Task: estimate the binary-encounter-Bethe (BEB) theory on Hartree-Fock orbitals with an ωB97M-V threshold result for gaseous VCl3I (name: trichloroiodovanadium) (remark: not checked against measurements; its ionization threshold is unsure; Hartree-Fock's electronic state may differ from DFT's).
Answer: electron-impact ionization rate coefficient (Maxwellian electrons, kT = 2 eV) 4.3e-16 m³/s, electron-impact ionization rate coefficient (Maxwellian electrons, kT = 3 eV) 3.6e-15 m³/s, electron-impact ionization rate coefficient (Maxwellian electrons, kT = 5 eV) 2.3e-14 m³/s and electron-impact ionization rate coefficient (Maxwellian electrons, kT = 10 eV) 1.2e-13 m³/s

Q: What does transition-state theory on optB88-vdW//r²SCAN+rVV10 (no better than guessing on published processes) give for the initial uptake of tetrakis(ethylmethylamido)hafnium with no inhibitor on bare Cu(111) versus bare amorphous HfO2 (p_precursor = 10 Pa) (remark: r2SCAN+rVV10 missed its lab check on sticking probabilities; first steps on ideal surfaces, not a film's selectivity; one patch of a glass that a learned potential made; this approach missed its lab check on selectivity; uptake on Cu(111) may be too high; uptake on bare HfO2 may be too high)?
A: The log10 of the uptake rate on Cu(111) over that on bare HfO2 (150 °C) is 0.0, the log10 of the uptake rate on Cu(111) over that on bare HfO2 (250 °C) is 0.0 and the log10 of the uptake rate on Cu(111) over that on bare HfO2 (350 °C) is -0.3.

Q: What does DFT (PBEsol) give for tetragonal BaNi2P4 (r²SCAN geometry)?
A: The ballistic conductance per area (across the (001) plane) is 0.361 ×10¹⁵ S/m², the ballistic conductance per area (across the (100) plane) is 0.387 ×10¹⁵ S/m², the ballistic conductance per area (across the (110) plane) is 0.427 ×10¹⁵ S/m², the ballistic conductance per area (across the (101) plane) is 0.399 ×10¹⁵ S/m² and the ballistic conductance per area (across the (111) plane) is 0.419 ×10¹⁵ S/m².

Task: estimate the HSE06 ΔSCF on r²SCAN geometries result for an O atom (neighbours Zn at 1.87 Å (which has 4 O), Zn at 1.94 Å (5 O), Zn at 2.03 Å (6 O), Ga at 2.04 Å (5 O)) in amorphous In-Ga-Zn oxide (In:Ga:Zn = 1:1:4) (defect-free, quenched sample 3) (remark: not checked against measurements; a learned potential made the glass).
Answer: core-level O 1s binding-energy shift (relative to its element's mean in the defect-free film) -0.42 eV

Q: What does r²SCAN-D4//ωB97X-D3(BJ) give for gaseous NbO2(OH) (name: hydroxodioxoniobium) (remark: not checked against measurements)?
A: The vertical ionization energy is 10.30 eV, the adiabatic ionization energy is 9.92 eV, the vertical electron affinity is 1.80 eV, the adiabatic electron affinity is 2.00 eV and the anion vertical detachment energy is 2.08 eV.

Task: estimate the r²SCAN+rVV10 result for tricarbonyl(2,3-dimethylbutadiene)ruthenium adsorbed on a full inhibitor layer of bis(dimethylamino)dimethylsilane (bound by SiMe2(NMe2)2 + H* → SiC4H12N* + C2H7N; 2.1 per nm²), less one molecule per cell, on amorphous SiO2 film surface with an areal OH density of 4.1/nm² (cell footprint 1.45 nm²) (remark: not checked against measurements; one patch of a glass that a learned potential made; the reference layer relaxed to a lower form; the slab has a lower form).
Answer: molecular adsorption energy (negative if bound) -0.64 eV

Q: What does r²SCAN+rVV10 give for a freestanding ZrO2 membrane with (110) faces and 6 cation layers, derived from the tetragonal P42/nmc polymorph (hkl in the 3.6 × 3.6 × 5.2 Å cell setting, 4 H2O/26 Å² adsorbed on each face) (remark: not checked against measurements)?
A: The surface stress along the cell's 5.08 Å edge (positive if tensile) is -0.54 N/m, the surface stress perpendicular to the cell's 5.08 Å edge (positive if tensile) is 0.52 N/m and the magnitude of the shear surface stress along the cell's 5.08 Å edge is 0.01 N/m.

Task: estimate the HSE06 hybrid DFT result for an O vacancy near the interface of amorphous Al2O3 on amorphous In3GaZn2O8 (0.4 Å into the amorphous Al2O3 from interface 1, at a site bonded to 3 Al) (remark: one site in one model; one charge is only metastable; not converged with the cell's size; a lower structure may be missing; this method missed its lab check).
Answer: transition level above valence band of amorphous Al2O3 (+2/0) 3.78 eV and transition level below conduction band of amorphous Al2O3 (+2/0) 1.66 eV

Q: What does optB86b-vdW give for a stack of two identically oriented MoSe2 monolayers gliding from the AbA BcB to the AbA CaC arrangement (sites labeled bottom to top, uppercase for anions and lowercase for cations) (remark: not checked against measurements; sensitive to the choice of valence shells)?
A: The interlayer binding energy is 24.84 meV/Å², the sliding barrier is 16.81 meV per unit cell, the sliding barrier per area is 1.792 meV/Å² and the peak interlayer shear stress is 478 MPa.

Q: What does r2SCAN meta-GGA give for a substitutional carbon impurity at the oxygen site adjacent to a substitutional magnesium impurity at the aluminum site (C(O)–Mg(Al)) in sapphire (Al2O3) (charge +1, C1 symmetry, local vibrational mode: the only one) (remark: its lab check passed, but had no case like this; may lie within the host's longitudinal optical band)?
A: The isotope shift of the harmonic wavenumber (¹³C in place of ¹²C at the defect's C) is -18.9 cm-1.

Task: estimate the transition-state theory on optB88-vdW//r²SCAN+rVV10 result for the reaction HfCp(NMe2)3 → Hf(C5H5)(NMe2)2* + NMe2* (HfCp(NMe2)3 = (cyclopentadienyl)tris(dimethylamido)hafnium) at a full inhibitor layer of thiophene (bound by thiophene → C4H4S*; 2.7 per nm²) on clean (110) facet of W (10 Pa gas pressure, 1.48 nm² cell) (remark: not checked against measurements; other bonds change too; the product can fall back, so it assumes a further step that takes 1 s; with estimated vibrations).
Answer: log10 of the net rate per site in s⁻¹, ignoring competing reactions (150 °C) -9.1, log10 of the net rate per site in s⁻¹, ignoring competing reactions (250 °C) -10.1 and log10 of the net rate per site in s⁻¹, ignoring competing reactions (350 °C) -11.6

Q: What does ωB97M-V//r²SCAN+rVV10 give for SiH2I2 on Si(100)-(2×1) where every dimer carries one OH on one atom and one H on the other, the OH always on the same side of the row (undissociated, 0.85 molecules/nm²) (remark: not checked against measurements)?
A: The adsorption energy (negative if bound) is -0.59 eV.

Task: estimate the TASK result for HfCo2Si2 in I4/mmm (remark: not checked against measurements).
Answer: ballistic conductance per area (across the (001) plane) 0.748 ×10¹⁵ S/m², ballistic conductance per area (across the (100) plane) 0.500 ×10¹⁵ S/m², ballistic conductance per area (across the (110) plane) 0.478 ×10¹⁵ S/m², ballistic conductance per area (across the (101) plane) 0.531 ×10¹⁵ S/m², ballistic conductance per area (across the (111) plane) 0.506 ×10¹⁵ S/m² and ballistic conductance per area (mean over all planes) 0.587 ×10¹⁵ S/m²

Q: What does HSE06 on r²SCAN+rVV10 geometries give for a freestanding HfO2 membrane with (001) faces and 2 cation layers, derived from the tetragonal P42/nmc polymorph ((a, b, c) = (3.6, 3.6, 5.2) Å for indexing, 2:1 F-for-O exchange on both faces, 2 O replaced per face per 25 Å² cell) (remark: not checked against measurements; the film left that phase as it relaxed, and what it became depends on the search; the bare film was held to its symmetry)?
A: The energy change from the bare film (per O replaced by 2 F, taking up HF and giving off H2O, negative if favorable) is -2.067 eV.

Task: estimate the HSE06 hybrid DFT result for monoclinic (P21/c) Hf0.5Zr0.5O2 where La and Ge occupy 6.25% and 3.12% of the cation sites and compensating vacancies occupy 1.56% of the O sites (no applied stress, one SQS realization with cell contents Zr15Hf14La2GeO63) (remark: not checked against measurements).
Answer: calculated band gap (counting any defect levels) 5.1 eV

Q: What does RPBE + harmonic transition-state theory on rescaled rev-vdW-DF2 geometries and vibrations give for inward diffusion of O at the Si-terminated tetragonal MoSi2(112) surface (the most weakly bound atom of an adsorbed layer of 4.8 O atoms/nm² (4 per cell), with the others left on the surface, from its most stable site on the surface to that up to 2.15 Å deep) (remark: not checked against measurements; a lower route may have been missed)?
A: The log10 of the rate constant in s⁻¹ (200 °C) is -15.6, the log10 of the rate constant in s⁻¹ (300 °C) is -10.6 and the log10 of the rate constant in s⁻¹ (400 °C) is -7.1.

Task: estimate the ωB97X-D3(BJ) result for gaseous VCl2⁺ (triplet, cation of: vanadium dichloride).
Answer: harmonic wavenumber (mode 1 of 3 in ascending order) 57 cm-1, harmonic wavenumber (mode 2 of 3 in ascending order) 471 cm-1 and harmonic wavenumber (mode 3 of 3 in ascending order) 592 cm-1

Task: estimate the LAK on r²SCAN geometries result for Sn-doped InAs (F-43m, 2.8×10²⁰ cm⁻³, 1.56% of In sites substituted) (periodically repeated neutral impurity, at the pure host's r2SCAN+rVV10 lattice constants, SOC not included) (remark: the same calculation in HSE06 missed its lab check; the sampled k-points may miss some valleys).
Answer: optical effective mass of the electrons 0.257 m_e and unscreened plasma energy 1.22 eV

Task: estimate the r²SCAN+rVV10 result for Zr(NEtMe)4 adsorbed on bare Ge(100), with buckled dimers (p(2×2)) (coverage 0.39 per nm², intact).
Answer: deformation energy of the surface 0.86 eV, deformation energy of the adsorbate 2.37 eV, interaction energy of the deformed adsorbate and surface -6.04 eV and nonlocal dispersion term of the adsorption energy -1.06 eV

Task: estimate the harmonic transition-state theory on optB88-vdW//rev-vdW-DF2 result for the reaction NH2NH* → NHNH* + H* on N-terminated ε-TaN(10-11) (remark: the same calculation in rev-vdW-DF2 missed its lab check on barriers).
Answer: log10 of the forward rate constant in s⁻¹ (200 °C) 8.5, log10 of the forward rate constant in s⁻¹ (300 °C) 9.3, log10 of the forward rate constant in s⁻¹ (400 °C) 9.8 and log10 of the backward rate constant in s⁻¹ (300 °C, per site at unit coverages) -5.9

Task: estimate the optB88-vdW//rev-vdW-DF2 result for dissociation of adsorbed NCCN into 2 adsorbed CN on Rh(111) (remark: not checked against measurements).
Answer: reaction energy (each species adsorbed separately) -0.57 eV

Task: estimate the HISS result for a threefold-coordinated Si atom with one dangling bond and three Si neighbours, near the interface between HfSiO4 and Si(001) (0.5 Å into the Si from interface 2, the lower (001) face of Si against HfSiO4, total charge +1, reaction: Si-H + H on an anion → bare Si + H2) (remark: one path at one site in one model; the H2 is bound to the site; the reactants have a lower arrangement; the same calculation in HSE06 missed its lab check).
Answer: energy of the initial state relative to the neutral dangling bond alone, H2 in the gas and a hole at the valence edge of Si -1.59 eV

Q: What does transition-state theory with Eckart tunneling on r²SCAN-D4//ωB97X-D3(BJ) give for the gas-phase ligand exchange MoO2Br2 + SiH3N(CH3)2 → MoO2(N(CH3)2)Br + SiH3Br (remark: not checked against measurements)?
A: The log10 of the rate constant in cm³ molecule⁻¹ s⁻¹ (100 °C, high-pressure limit) is -20.6, the log10 of the rate constant in cm³ molecule⁻¹ s⁻¹ (200 °C, high-pressure limit) is -19.7, the log10 of the rate constant in cm³ molecule⁻¹ s⁻¹ (300 °C, high-pressure limit) is -19.0 and the log10 of the rate constant in cm³ molecule⁻¹ s⁻¹ (400 °C, high-pressure limit) is -18.5.

Q: What does ωB97M-V//ωB97X-D3(BJ) give for the gas-phase dissociation ZrCl3(NMe2)⁻ → ZrCl2(NMe2) + Cl⁻ (remark: not checked against measurements)?
A: The dissociation energy at 0 K is 2.50 eV.